{"formula": "HCOOH on unpassivated In0.5Ga0.5As(110)", "case": "molecular adsorbate, areal density 0.69 nm⁻²", "xc": "r2SCAN+rVV10", "remark": "the alloy is an ordered stand-in", "shortest bond from adsorbate O to surface Ga [Å]": 2.07, "largest change in C-O bond length on adsorption [Å]": -0.044, "largest change in O-H bond length on adsorption [Å]": 0.031, "largest change in C-H bond length on adsorption [Å]": -0.004}